DFT results

Compound  System  Method  Remark  Result
amorphous HfO2 with 6.7 OH per nm²  HfCl4 adsorbed on a full inhibitor layer of 1-hexyne (bound by BuCCH + OH* → C6H9* + H2O; 5.0 per nm²), 1.19 nm² cell  r2SCAN+rVV10  one patch of a glass that a learned potential made  d$_{min}$(Hf_molecule–H_inhibitor) 2.73 Å; vertical distance of the precursor's Hf above the undisturbed layer's highest heavy atom -0.6 Å; net Bader charge of the adsorbed molecule -0.01 e
bare Cu(111)  (cyclopentadienyl)trimethoxohafnium adsorbed on a full inhibitor layer of butanethiol (bound by BuSH → C4H9S* + ½ H2; 6.1 per nm²), less one molecule per cell,, 1.48 nm² cell  r2SCAN+rVV10  -  d$_{min}$(Hf_molecule–H_inhibitor) 2.99 Å; vertical distance of the precursor's Hf above the undisturbed layer's highest heavy atom 1.2 Å; net Bader charge of the adsorbed molecule -0.01 e
pristine W(110)  HfI4 adsorbed on a full inhibitor layer of butanethiol (bound by BuSH → C4H9S* + ½ H2; 6.1 per nm²), A = 1.48 nm² per cell  r2SCAN+rVV10  -  d$_{min}$(Hf_molecule–H_inhibitor) 3.41 Å; vertical distance of the precursor's Hf above the undisturbed layer's highest heavy atom 4.1 Å; net Bader charge of the adsorbed molecule -0.12 e
bare Pt(111)  tetrakis(dimethylamido)hafnium adsorbed on a full inhibitor layer of pyridine (bound by pyridine → C5H4N* + ½ H2; 4.2 per nm²), less one molecule per cell,, 1.67 nm² cell  r2SCAN+rVV10  -  d$_{min}$(Hf_molecule–H_inhibitor) 3.11 Å; vertical distance of the precursor's Hf above the undisturbed layer's highest heavy atom 1.5 Å; net Bader charge of the adsorbed molecule -0.02 e
NH$_2$- and H-passivated Si(100)-(2×1) with one of each on every dimer and the NH$_2$ groups lined up on a single side of the row  tetrakis(dimethylamido)hafnium adsorbed on a full inhibitor layer of butanethiol (bound by BuSH + NH2* → C4H9S* + NH3; 3.4 per nm²), less one molecule per cell,, A = 1.18 nm² per cell  r2SCAN+rVV10  -  d$_{min}$(Hf_molecule–H_inhibitor) 3.16 Å; vertical distance of the precursor's Hf above the undisturbed layer's highest heavy atom 1.1 Å
CoSi$_2$(111) terminating in a Si-Co-Si sandwich layer, without adsorbates  tetrakis(dimethylamido)hafnium adsorbed on a full inhibitor layer of (dimethylamino)trimethylsilane (bound by SiMe3(NMe2) → SiC5H14N* + H*; 2.7 per nm²), A = 1.10 nm² per cell  r2SCAN+rVV10  -  d$_{min}$(Hf_molecule–H_inhibitor) 3.04 Å; vertical distance of the precursor's Hf above the undisturbed layer's highest heavy atom 2.7 Å; net Bader charge of the adsorbed molecule 0.01 e
TiN(111), with a full layer of O in the places of the next N, and H on one O in three  HfCl4 adsorbed on a full inhibitor layer of 3-hexyne (bound by hexyne + H* → C6H11*; 3.1 per nm²), less one molecule per cell,, 1.62 nm² cell  r2SCAN+rVV10  -  d$_{min}$(Hf_molecule–H_inhibitor) 3.14 Å; vertical distance of the precursor's Hf above the undisturbed layer's highest heavy atom 1.1 Å; net Bader charge of the adsorbed molecule 0.02 e
pristine Ru(0001)  HfCl4 adsorbed on a full inhibitor layer of butylsilane (bound by SiH3(nBu) → SiC4H10* + H2; 6.3 per nm²), A = 1.57 nm² per cell  r2SCAN+rVV10  the reference layer relaxed to a lower form  d$_{min}$(Hf_molecule–H_inhibitor) 3.04 Å; vertical distance of the precursor's Hf above the undisturbed layer's highest heavy atom 3.5 Å; net Bader charge of the adsorbed molecule 0.00 e
amorphous SiO$_2$ with 4.1×10¹⁴ OH/cm²  HfCl4 adsorbed on a full inhibitor layer of octylphosphonic acid (bound by OctPO3H2 + OH* → PC8H18O3* + H2O; 4.1 per nm²), less one molecule per cell,, A = 1.45 nm² per cell  r2SCAN+rVV10  it binds more strongly between the inhibitors; one patch of a glass that a learned potential made; the reference layer relaxed to a lower form; the slab has a lower form  d$_{min}$(Hf_molecule–H_inhibitor) 2.65 Å; vertical distance of the precursor's Hf above the undisturbed layer's highest heavy atom -1.7 Å; net Bader charge of the adsorbed molecule 0.01 e
hexagonal-phase La$_2$O$_3$(0001) hydroxylated to 10.0 OH groups/nm²  HfCl4 adsorbed on a full inhibitor layer of butanethiol (bound by BuSH + OH* → C4H9S* + H2O; 5.8 per nm²), less one molecule per cell,, A = 1.20 nm² per cell  r2SCAN+rVV10  the slab has a lower form; the surface has many forms, and lower ones may exist  d$_{min}$(Hf_molecule–H_inhibitor) 3.16 Å; vertical distance of the precursor's Hf above the undisturbed layer's highest heavy atom 0.7 Å; net Bader charge of the adsorbed molecule 0.01 e